Calculations on rock salt GaN [Fm$\bar{3}$m] with LDA yield a ΔH$_{f}$ of -0.36 eV/atom. Experimentally, GaN (P63mc) has a formation enthalpy of -160 kJ/mol.